First-principles data

PBEsol gives KCaBiI6 in P312 a conduction-band effective mass of 0.88 mₑ.

TM predicts that LaYMo2N6 in Pm has a conduction-band effective mass of 0.98 mₑ.

HSE06+D3 predicts that a freestanding sheet of cadmium(II) bromide in P6_3mc (1-layer-thick film) has a conduction-band effective mass of 0.36 mₑ.

PBEsol gives BaCaAl4O8 in Pm (remark: doubtful) a conduction-band effective mass of 1.35 mₑ.

PBEsol gives Ag2Al2SO3 in C2 a conduction-band effective mass of 0.26 mₑ.

GLLB-SC predicts that a freestanding sheet of arsenic selenide in P-3m1 (2-layer) has a conduction-band effective mass of 0.11 mₑ.

PBEsol predicts that BaHfSe3 in Cmcm (remark: doubtful: the gap is so narrow that the bands may be inverted) has a conduction-band effective mass of 0.22 mₑ.

AK13 predicts that Ge4N4SO in Cm has a conduction-band effective mass of 0.36 mₑ.